Calculated properties

Al₃PN₂ [Cmc2₁]; PBEsol; electron effective mass 0.38 m_e
HgGe₂Br₆ [P-3m1]; rSCAN; electron effective mass 0.63 m_e